- Y2ZnGe2 (space group P4/mbm): PBEsol density 6.31 g/cm³, states at Fermi level 0.32 per eV per atom
- CuAg7As4O14Cl (space group No. 9): r2SCAN density 5.99 g/cm³, energy above competing phases 10 meV/atom, cohesive energy 3.71 eV/atom
- SnIn2Tm (space group No. 123): r2SCAN density 8.78 g/cm³, energy above competing phases 18 meV/atom, states at Fermi level 0.42 per eV per atom
- TaTlCl6 (space group No. 15): rev-vdW-DF2 density 4.72 g/cm³, energy above competing phases -50 meV/atom
- IrRh2Ba2B2 (space group No. 63): r2SCAN density 9.19 g/cm³, cohesive energy 5.29 eV/atom, states at Fermi level 0.46 per eV per atom
- W2Co5Al3 (space group I4/m): r2SCAN density 9.95 g/cm³, energy above competing phases 35 meV/atom, cohesive energy 5.32 eV/atom, states at Fermi level 0.27 per eV per atom
- InCu2Ca2 (space group No. 71): r2SCAN density 4.80 g/cm³, energy above competing phases 22 meV/atom, cohesive energy 3.17 eV/atom, states at Fermi level 0.37 per eV per atom
- Nb6HfC (space group No. 139): r²SCAN+rVV10 density 9.23 g/cm³, energy above competing phases 59 meV/atom, cohesive energy 7.10 eV/atom, states at Fermi level 0.98 per eV per atom